Computed values

Crystal, Symmetry, Method, Result
zirconium vanadium nitride (ZrV2N3), R32, DFT-PBEsol, bulk modulus B_0 307 GPa
In2GaAlSbAs3, P1, PET-OMat-S+D3(BJ) (machine-learned potential), cell volume per atom 27 Å³ per atom